Simulation summary

Formula & System & Method & d$_{TS}$(H–N) of the bond formed in the reaction [Å] & C–H separation at the saddle point for the bond that breaks [Å] & Lower bound on the magnitude of the imaginary vibrational frequency at the transition state [cm-1] \\
\hline
clean TiN(100) & reaction AlMe2(OiPr) → C5H12AlO* + H* (by C-H scission, with the H going to the surface's N; AlMe2(OiPr) = isopropoxodimethylaluminium), 1.16 nm² cell & r2SCAN+rVV10 & 1.20 & 1.55 & 945 \\